According to r2SCAN molecular dynamics, one impact of a neutral 25 eV Ne atom on m-HfO2(-111) fluorinated to 18.3 F atoms/nm² (θ = 0°, impact point 0.1 Å from the uppermost Hf atom, impact parameter 0.54 Å to an F at +1.8 Å and 0.10 Å to an Hf at 0 Å relative to the top, Ts = 0 K, depth positive below the highest host atom, negative above) (remark: one trajectory, not a mean) has a slab KE at t = 33.5 fs of 10.33 eV, a slab KE at t = 43 fs of 13.43 eV, a slab KE at t = 62.9 fs of 9.76 eV, a slab KE at t = 92.2 fs of 7.85 eV, a slab KE at t = 121.9 fs of 7.90 eV and a slab KE at t = 141.5 fs of 6.97 eV.

According to r2SCAN molecular dynamics, one impact of a neutral 25 eV Kr atom on reconstructed F-terminated amorphous SiO2 (0° off-normal, 0 K slab, initial line of flight 0.56 Å from F (z = 1.4 Å) and 0.92 Å from Si (z = 2.3 Å), depth z positive into the slab from the outermost host atom) (remark: the total energy wasn't well conserved; one trajectory, not a mean; a learned potential made the glass) has a slab KE at t = 78.2 fs of 8.12 eV, a slab KE at t = 144.3 fs of 8.78 eV, a slab KE at t = 257.7 fs of 7.16 eV, a slab KE at t = 350.1 fs of 5.10 eV, a slab KE at t = 410.1 fs of 4.77 eV and a slab KE at t = 452.1 fs of 4.43 eV.

According to r2SCAN molecular dynamics, one impact of a neutral 25 eV F atom on clean Cu(111) (target at 0 K, bombarded at normal incidence, line of incidence 0.71 and 1.90 Å from two Cu atoms in the top surface plane, depth zero at the highest host atom, negative on the vacuum side) (remark: one trajectory, not a mean) has a slab KE at t = 23.3 fs of 11.55 eV, a slab KE at t = 29.8 fs of 13.33 eV, a slab KE at t = 41.6 fs of 10.39 eV, a slab KE at t = 53.7 fs of 8.87 eV, a slab KE at t = 66.5 fs of 8.12 eV and a slab KE at t = 80 fs of 7.29 eV.